1. HgMg2S4Zn (P3m1, no. 156), at p = 2 GPa: HISS computed band gap 2.7 eV
2. AuCl6Ti (P-1, no. 2), using the ZrAuCl6 cell parameters: r²SCAN+D3(BJ) largest spin moment on one atom 0.403 μB